DFT results

[DFT (HSE06)] MgMnF₆ [R-3, #148]: HSE06 generalized Kohn–Sham gap underlying the G₀W₀ calculation = 5.18 eV
[DFT (HSE06)] ZnNi₂O₃ [P-3m1, #164], start: HSE06: HSE06 generalized Kohn–Sham gap underlying the G₀W₀ calculation = 3.69 eV
[DFT (HSE06)] Mn2GeRuO6 [R3], start: HSE06: HSE06 generalized Kohn–Sham gap underlying the G₀W₀ calculation = 1.39 eV
[DFT (HSE06)] NiF₃ [R-3, #148]: HSE06 generalized Kohn–Sham gap underlying the G₀W₀ calculation = 2.41 eV
[DFT (HSE06)] LiFe₃O₄ [P-1, #2], start: HSE06: HSE06 generalized Kohn–Sham gap underlying the G₀W₀ calculation = 0.99 eV
[DFT (HSE06)] KNiCrF₆ [F-43m, #216], start: HSE06: HSE06 generalized Kohn–Sham gap underlying the G₀W₀ calculation = 5.32 eV
[DFT (HSE06)] FeVO₃ [R-3, #148], start: HSE06: HSE06 generalized Kohn–Sham gap underlying the G₀W₀ calculation = 1.65 eV
[DFT (HSE06)] LiFe₂F₆ [C2, #5], start: HSE06: HSE06 generalized Kohn–Sham gap underlying the G₀W₀ calculation = 1.66 eV
[DFT (HSE06)] Na₃Ni₃PtO₈ [C2/m, #12], start: HSE06: HSE06 generalized Kohn–Sham gap underlying the G₀W₀ calculation = 1.55 eV
[DFT (HSE06)] LaYMn₂O₆ [R3, #146], start: HSE06: HSE06 generalized Kohn–Sham gap underlying the G₀W₀ calculation = 0.64 eV
[DFT (HSE06)] CoMnO3 [R-3], start: HSE06: HSE06 generalized Kohn–Sham gap underlying the G₀W₀ calculation = 2.36 eV
[DFT (HSE06)] RbCoO₂ [I-42d, #122], start: HSE06: HSE06 generalized Kohn–Sham gap underlying the G₀W₀ calculation = 2.84 eV
[DFT (HSE06)] LiCoFeO₃ [C2/m, #12], start: HSE06: HSE06 generalized Kohn–Sham gap underlying the G₀W₀ calculation = 2.57 eV